Computed values

When orthorhombic antipolar Hf0.5Zr0.5O2 (space group No. 61, Pbca) containing calcium on 6.25% and tantalum on 12.5% of its cation sites (σ = 0, single SQS configuration, Hf13Zr13Ta4Ca2O64) is calculated with DFT (LDA) (remark: not checked against measurements), the energy above the polar orthorhombic phase (Pca2_1) is -14.6 meV per formula unit. We ran HSE06 on r²SCAN+rVV10 geometries on P21/c ZrO2 co-doped with 3.12% Al on the cation sublattice and 1.56% Cl on the anion sublattice (σ = 0, single SQS configuration, Zr31AlO63Cl) (remark: not checked against measurements) and found that its energy above the polar orthorhombic phase (Pca2_1) is -59.4 meV per formula unit. When Ga-doped tetragonal (P42/nmc) Hf0.25Zr0.75O2 with Ga on 6.25% of cation sites and compensating vacancies on 1.56% of O sites (σ = 0, single SQS configuration, Zr23Hf7Ga2O63) is calculated with DFT (LDA) (remark: the same calculation in r2SCAN+rVV10 missed its lab check), the energy above the polar orthorhombic phase (Pca2_1) is -10.7 meV per formula unit. When orthorhombic antipolar HfO2 (space group No. 61, Pbca) containing aluminum on 6.25% and vanadium on 6.25% of its cation sites (σ = 0, single SQS configuration, Hf28Al2V2O64) is calculated with r²SCAN+rVV10 (remark: not checked against measurements), the energy above the polar orthorhombic phase (Pca2_1) is 10.8 meV per formula unit. When P42/nmc tetragonal ZrO2 containing 3.12% strontium and 6.25% niobium on the metal sites (σ = 0, single SQS configuration, Zr29Nb2SrO64) is calculated with HSE06 on r²SCAN+rVV10 geometries (remark: the same calculation in r2SCAN+rVV10 missed its lab check), the energy above the polar orthorhombic phase (Pca2_1) is 17.1 meV per formula unit. When non-polar orthorhombic (Pbcn) HfO2 with Sc on 3.12% of the cation sites and H on 1.56% of the anion sites (stress-free, one quasi-random Hf31ScO63H cell) is calculated with DFT (LDA) (remark: not checked against measurements), the energy above the polar orthorhombic phase (Pca2_1) is 130.2 meV per formula unit. When the antipolar Pbca phase of Hf0.25Zr0.75O2 with Sc substituted on 6.25% of the cation sites and 1.56% of the O sites vacant for charge compensation (σ = 0, single SQS configuration, Zr23Hf7Sc2O63) is calculated with DFT-r2SCAN (remark: not checked against measurements), the energy above the polar orthorhombic phase (Pca2_1) is -8.6 meV per formula unit. We ran r²SCAN+rVV10 on monoclinic (P21/c) ZrO2 with N on 3.12% of the anion sites and Cl on 3.12% of the anion sites (Zr32O60N2Cl2 supercell, cell shape and volume relaxed to zero stress) (remark: not checked against measurements) and found that its energy above the polar orthorhombic phase (Pca2_1) is -45.0 meV per formula unit. When P42/nmc tetragonal Hf0.5Zr0.5O2 containing 6.25% yttrium and 6.25% phosphorus on the metal sites (σ = 0, single SQS configuration, Hf14Zr14Y2P2O64) is calculated with HSE06 on r²SCAN+rVV10 geometries (remark: the same calculation in r2SCAN+rVV10 missed its lab check; the tetragonal cell is distorted, and is tetragonal only on average), the energy above the polar orthorhombic phase (Pca2_1) is -98.7 meV per formula unit. When P42/nmc tetragonal ZrO2 containing 12.5% scandium and 6.25% tungsten on the metal sites (σ = 0, single SQS configuration, Zr26Sc4W2O64) is calculated with DFT (LDA) (remark: the same calculation in r2SCAN+rVV10 missed its lab check), the energy above the polar orthorhombic phase (Pca2_1) is -9.5 meV per formula unit. When (Al, P) co-doped monoclinic HfO2 (P21/c) with 3.12% Al and 3.12% P on the cation sites (σ = 0, single SQS configuration, Hf30AlPO64) is calculated with r²SCAN+rVV10 (remark: not checked against measurements; a more distorted form of the stress-free polar phase is lower), the energy above the polar orthorhombic phase (Pca2_1) is -44.8 meV per formula unit. We ran DFT-PBEsol on orthorhombic antipolar Hf0.5Zr0.5O2 (space group No. 61, Pbca) containing magnesium on 6.25% and niobium on 12.5% of its cation sites (σ = 0, single SQS configuration, Hf13Zr13Nb4Mg2O64) (remark: not checked against measurements) and found that its energy above the polar orthorhombic phase (Pca2_1) is -9.4 meV per formula unit. We ran DFT (LDA) on P42/nmc tetragonal ZrO2 containing 3.12% magnesium and 6.25% niobium on the metal sites (σ = 0, single SQS configuration, Zr29Nb2MgO64) (remark: the same calculation in r2SCAN+rVV10 missed its lab check) and found that its energy above the polar orthorhombic phase (Pca2_1) is 7.1 meV per formula unit. We ran r²SCAN+rVV10 on tetragonal Al:ZrO2 (space group P42/nmc) with 12.5% Al on the cation sublattice, 3.12% compensating vacancies on the O sublattice and sequential dopant filling of adjacent cation layers perpendicular to the polar phase's c axis (Zr28Al4O62 supercell, cell shape and volume relaxed to zero stress) (remark: this method missed its lab check; the polar phase is strongly distorted) and found that its energy above the polar orthorhombic phase (Pca2_1) is -18.7 meV per formula unit. We ran r²SCAN+rVV10 on thulium-doped Hf0.5Zr0.5O2, monoclinic P21/c polymorph, 18.8% cation-site substitution, 4.69% of O sites vacant as compensation (σ = 0, single SQS configuration, Hf13Zr13Tm6O61) (remark: not checked against measurements; the polar phase is strongly distorted) and found that its energy above the polar orthorhombic phase (Pca2_1) is -10.3 meV per formula unit. When tetragonal (P42/nmc) Hf0.75Zr0.25O2 with Al on 12.5% of the cation sites and compensating vacancies on 3.12% of the O sites (stress-free, one quasi-random Hf21Zr7Al4O62 cell) is calculated with HSE06 on r²SCAN+rVV10 geometries (remark: the same calculation in r2SCAN+rVV10 missed its lab check; the tetragonal cell is distorted, and is tetragonal only on average), the energy above the polar orthorhombic phase (Pca2_1) is -41.3 meV per formula unit.